Simulation summary

Compound	Case	Functional	Result
the transition state of the gas-phase oxidative addition IrCp + CH3OH → IrH(CH3O)Cp	triplet path	ωB97X-D3(BJ)	length of the breaking O–H bond 1.32 Å; Mayer bond order for the O-H bond being cleaved 0.38; length of the developing iridium–oxygen bond 2.05 Å; Mayer bond order of the forming Ir-O bond 0.55; length of the developing iridium–hydrogen bond 1.69 Å; Mayer bond order of the forming Ir-H bond 0.60
the transition state of the gas-phase oxidative addition Rh(EtCp) + CH3OH → RhH(CH3O)(EtCp)	singlet path	ωB97X-D3(BJ)	length of the breaking O–H bond 1.29 Å; Mayer bond order for the O-H bond being cleaved 0.41; length of the developing rhodium–oxygen bond 2.10 Å; Mayer bond order of the forming Rh-O bond 0.38; length of the developing rhodium–hydrogen bond 1.63 Å; Mayer bond order of the forming Rh-H bond 0.55